r2SCAN on r2SCAN+rVV10 geometries predicts that a free-standing (001) film of 6 cation layers cut from antipolar orthorhombic (Pbca) Hf0.5Zr0.5O2 (indexed on a 10.0 × 5.2 × 5.1 Å cell, Hf and Zr in alternate planes, bare, doped with 2 Y for Hf and 1 O vacancy per 53 Å² cell, dopants in the middle layers) (remark: not checked against measurements; includes a rearrangement of a face) has an E_sol vs. Y₂O₃ (bixbyite, consumed) and HfO₂ (monoclinic, released) of 0.286 eV per Y and a size of the change in the vacuum-level discontinuity caused by doping of 0.50 eV. PBEsol on r2SCAN+rVV10 geometries predicts that a free-standing (001) slab of polar orthorhombic (Pca21) ZrO₂ with 6 cation layers (c-axis polarization, (1×2) surface cell, passivated with 2 OH⁻ at the positive polar face and 2 H⁺ at the negative polar face, 1 Y on Zr sites plus 1 H interstitials in a 53 Å² cell, dopants in the top cation layer at the negative polar face) (remark: not checked against measurements) has a solution energy for uptake of bixbyite Y₂O₃ and H₂O and release of monoclinic ZrO₂ of -1.417 eV per Y.